formula; symmetry; case; theory; result
cubic Pd16S7; #217; spin-orbit: if heavy; phonons alone in r²SCAN, at 300 K; "r2SCAN electron-phonon resistivity at room temperature, SOC-corrected where applicable 187.32 μΩ cm; electron mean free path λ at room temperature (r2SCAN, with any SOC correction) 1.9 nm"
rhombohedral Ti5CS4; #166; spin-orbit: if heavy; phonons alone in r²SCAN, at 300 K; "r2SCAN electron-phonon resistivity at room temperature, SOC-corrected where applicable 44.18 μΩ cm; electron mean free path λ at room temperature (r2SCAN, with any SOC correction) 8.5 nm"
Ge2Te3; P-3m1; spin-orbit: if heavy; the Boltzmann equation for a metal (on r²SCAN's electron-phonon coupling, with PBEsol's spin-orbit correction); "r2SCAN electron-phonon resistivity at room temperature, SOC-corrected where applicable 50.62 μΩ cm; minimum eigenvalue of the electron-phonon resistivity tensor ρe-ph at room temperature 43.90 μΩ cm; ratio of the largest to the smallest principal resistivity 1.66; electron mean free path λ at room temperature (r2SCAN, with any SOC correction) 3.9 nm; Drude momentum relaxation time of electrons at room temperature in r2SCAN, with any spin-orbit coupling correction included 5.3 fs; 300 K resistivity of 8-nm-wide square nanowires from r2SCAN, corrected for spin-orbit interaction where applicable 59.7 μΩ cm"
Sc2BeBSe; P-6m2; spin-orbit: if heavy; phonons alone in r²SCAN, at 300 K; "r2SCAN electron-phonon resistivity at room temperature, SOC-corrected where applicable 35.26 μΩ cm; electron mean free path λ at room temperature (r2SCAN, with any SOC correction) 4.8 nm"
tetragonal Nb2Zn5Al; #123; spin-orbit: if heavy; phonons alone in r²SCAN, at 300 K; "r2SCAN electron-phonon resistivity at room temperature, SOC-corrected where applicable 9.71 μΩ cm; electron mean free path λ at room temperature (r2SCAN, with any SOC correction) 18.2 nm"
Ti2GaN MAX phase; -; spin-orbit: if heavy; phonons alone in r²SCAN, at 300 K; "r2SCAN electron-phonon resistivity at room temperature, SOC-corrected where applicable 21.91 μΩ cm; electron mean free path λ at room temperature (r2SCAN, with any SOC correction) 7.7 nm"
tetragonal NbMo3N; #129; spin-orbit: if heavy; phonons alone in r²SCAN, at 300 K; "r2SCAN electron-phonon resistivity at room temperature, SOC-corrected where applicable 13.50 μΩ cm; electron mean free path λ at room temperature (r2SCAN, with any SOC correction) 20.5 nm"
tetragonal Mg2AuIn; #123; spin-orbit: if heavy; the Boltzmann equation for a metal (on r²SCAN's electron-phonon coupling, with PBEsol's spin-orbit correction); "r2SCAN electron-phonon resistivity at room temperature, SOC-corrected where applicable 8.83 μΩ cm; minimum eigenvalue of the electron-phonon resistivity tensor ρe-ph at room temperature 7.91 μΩ cm; ratio of the largest to the smallest principal resistivity 1.45; electron mean free path λ at room temperature (r2SCAN, with any SOC correction) 12.0 nm; Drude momentum relaxation time of electrons at room temperature in r2SCAN, with any spin-orbit coupling correction included 8.9 fs; 300 K resistivity of 8-nm-wide square nanowires from r2SCAN, corrected for spin-orbit interaction where applicable 13.8 μΩ cm"
NiAs-type ScTe; -; spin-orbit: if heavy; the Boltzmann equation for a metal (on r²SCAN's electron-phonon coupling, with PBEsol's spin-orbit correction); "r2SCAN electron-phonon resistivity at room temperature, SOC-corrected where applicable 44.19 μΩ cm; minimum eigenvalue of the electron-phonon resistivity tensor ρe-ph at room temperature 28.45 μΩ cm; ratio of the largest to the smallest principal resistivity 2.15; electron mean free path λ at room temperature (r2SCAN, with any SOC correction) 4.8 nm; Drude momentum relaxation time of electrons at room temperature in r2SCAN, with any spin-orbit coupling correction included 11.4 fs; 300 K resistivity of 8-nm-wide square nanowires from r2SCAN, corrected for spin-orbit interaction where applicable 38.6 μΩ cm"
tetragonal ScZrN2; #123; spin-orbit: if heavy; phonons alone in r²SCAN, at 300 K; "r2SCAN electron-phonon resistivity at room temperature, SOC-corrected where applicable 17.65 μΩ cm; electron mean free path λ at room temperature (r2SCAN, with any SOC correction) 8.5 nm"
anti-rutile Ti2N; -; spin-orbit: if heavy; phonons alone in r²SCAN, at 300 K; "r2SCAN electron-phonon resistivity at room temperature, SOC-corrected where applicable 23.13 μΩ cm; electron mean free path λ at room temperature (r2SCAN, with any SOC correction) 5.9 nm"
rhombohedral HfAs; #160; spin-orbit: if heavy; the Boltzmann equation for a metal (on r²SCAN's electron-phonon coupling, with PBEsol's spin-orbit correction); "r2SCAN electron-phonon resistivity at room temperature, SOC-corrected where applicable 53.90 μΩ cm; ρph(300 K) along the best-conducting direction (r2SCAN, SOC-corrected where applicable) 48.94 μΩ cm; r2SCAN electrical resistivity anisotropy ratio (max/min, including any SOC correction) 1.38; electron mean free path λ at room temperature (r2SCAN, with any SOC correction) 14.7 nm; electron mean free time in the Drude model at room temperature 37.6 fs; 300 K resistivity of 8-nm-wide square nanowires from r2SCAN, corrected for spin-orbit interaction where applicable 125.1 μΩ cm"